Simulation summary

ZrIrGa$_5$ [P4/mmm, No. 123], lithium incorporated on the gallium sublattice (Li$_\text{Ga}$) (12-fold site), 1/20 substitution | r²SCAN | average DOS within approximately ±0.4 eV of the Fermi level 0.330 states/eV per atom
Nb$_2$CrFe$_3$ [R$\bar{3}$m, No. 166], neutral chromium-on-niobium antisite defect (Cr$_\text{Nb}$), cell size N$_{atoms}$ = 24 | GGA-PBEsol | average DOS within approximately ±0.4 eV of the Fermi level 1.322 states/eV per atom | spin polarization P close to the Fermi level -8.42 % | total magnetic moment per cell 5.827 μB | maximum local spin moment 1.448 μB
ordered SrGa$_{0.5}$Al$_{3.5}$ [P$\bar{4}$m2, No. 115], germanium incorporated on the gallium sublattice (Ge$_\text{Ga}$), 1/4 substitution | HSE | average DOS within approximately ±0.4 eV of the Fermi level 0.215 states/eV per atom
ordered In$_{1.5}$Ga$_{0.5}$S$_2$Te [Cm, No. 8], nitrogen incorporated on the sulfur sublattice (N$_\text{S}$) (site 4 of 4), 1/12 substitution | GGA-PBEsol | average DOS within approximately ±0.4 eV of the Fermi level 0.124 states/eV per atom